Simulation summary

We ran r²SCAN on a neutral Ag-site vacancy in intermetallic Au₃Ag [Pmm2] (32-site supercell) and found that its DOS within ~0.4 eV of EF is 0.256 states/eV per atom.
When the (110) surface of intermetallic Ta₄Ru₃Al [P4/mmm] (thickness t = 6.3 Å) is calculated with HSE06, the electron work function is 4.48 eV.